PET-OMat-S (machine-learned potential) predicts that PtPb₄C₄Sn (P3m1) has an elastic constant C44 of 3.11 GPa and a Poisson's ratio (Hill average) of 0.389.
MACE-MPA-0 (machine-learned potential) predicts that Sc₃YAlN₅ (R3m) has an elastic constant C44 of 130.4 GPa, a Poisson's ratio (Hill average) of 0.221, a longitudinal speed of sound in a polycrystal of 8.918 km/s, a transverse speed of sound in a polycrystal of 5.339 km/s and an elastic Debye temperature of 778.3 K.
GFN1-xTB (tight binding) predicts that PbSi₅N₈ (F4̄3m) has an elastic constant C44 of 151.9 GPa.
PET-OMAD-S (machine-learned potential) gives GaAl₂AsSb₂ (P3m1) an elastic constant C44 of 25.56 GPa, a Poisson's ratio (Hill average) of 0.270, a Vickers hardness (empirical estimate) of 4.433 GPa, a longitudinal speed of sound in a polycrystal of 4.515 km/s, a transverse speed of sound in a polycrystal of 2.535 km/s and an elastic Debye temperature of 280.7 K.
MACE-MPA-0 (machine-learned potential) predicts that InGaAs2 (P-4m2) (on the lattice of InGaSb2) has an elastic constant C44 of 26.93 GPa, a Poisson's ratio (Hill average) of 0.113, a longitudinal speed of sound in a polycrystal of 3.459 km/s, a transverse speed of sound in a polycrystal of 2.286 km/s and an elastic Debye temperature of 232.5 K.
PET-OMat-S (machine-learned potential) gives TiSiC₂ (P3m1) an elastic constant C44 of 26.46 GPa, a Poisson's ratio (Hill average) of 0.335, a longitudinal speed of sound in a polycrystal of 8.627 km/s, a transverse speed of sound in a polycrystal of 4.295 km/s and an elastic Debye temperature of 628.9 K.
PET-MAD-S 1.6 (machine-learned potential) gives Al₂AsBi (P3m1) (using the Al₂AsSb cell parameters) an elastic constant C44 of 24.56 GPa, a Poisson's ratio (Hill average) of 0.304, a longitudinal speed of sound in a polycrystal of 4.403 km/s, a transverse speed of sound in a polycrystal of 2.338 km/s and an elastic Debye temperature of 262.0 K.
MACE-MPA-0 (machine-learned potential) gives ScSi₂TaO₈ (I4̄) an elastic constant C44 of 65.94 GPa, a Poisson's ratio (Hill average) of 0.308, a longitudinal speed of sound in a polycrystal of 7.607 km/s, a transverse speed of sound in a polycrystal of 4.005 km/s and an elastic Debye temperature of 624.4 K.
PET-OMat-S (machine-learned potential) gives Co₃PtSi₄ (R3) an elastic constant C44 of 70.68 GPa, a Poisson's ratio (Hill average) of 0.337, a longitudinal speed of sound in a polycrystal of 5.997 km/s, a transverse speed of sound in a polycrystal of 2.971 km/s and an elastic Debye temperature of 435.9 K.
DFT-LDA predicts that VSTe (P3̄m1) (remark: doubtful) has an elastic constant C44 of 10.81 GPa and a Poisson's ratio (Hill average) of 0.289.
MACE-MPA-0+D3(BJ) (machine-learned potential) predicts that Zr₂TiS₃Se₃ (P3m1) has an elastic constant C44 of 8.28 GPa.
PET-OMat-S (machine-learned potential) gives AgGaAl (R3̄m) an elastic constant C44 of 7.83 GPa.
MACE-MPA-0 (machine-learned potential) gives CdZn₃O₄ (I4̄2m) an elastic constant C44 of 52.91 GPa, a Poisson's ratio (Hill average) of 0.370, a longitudinal speed of sound in a polycrystal of 5.289 km/s, a transverse speed of sound in a polycrystal of 2.403 km/s and an elastic Debye temperature of 339.4 K.
SevenNet-l3i5 (machine-learned potential) predicts that HgZnO₂ (P3m1) has an elastic constant C44 of 17.39 GPa, a Poisson's ratio (Hill average) of 0.393, a longitudinal speed of sound in a polycrystal of 3.937 km/s, a transverse speed of sound in a polycrystal of 1.655 km/s and an elastic Debye temperature of 224.9 K.
MACE-MPA-0 (machine-learned potential) gives Sr2HfMnO6 (P4/mmm) (remark: not the ground state) an elastic constant C44 of 85.45 GPa.
MACE-MPA-0 (machine-learned potential) predicts that MnFeCo (I4mm) has an elastic constant C44 of 126.6 GPa, a Poisson's ratio (Hill average) of 0.214, a longitudinal speed of sound in a polycrystal of 4.649 km/s, a transverse speed of sound in a polycrystal of 2.803 km/s and an elastic Debye temperature of 412.5 K.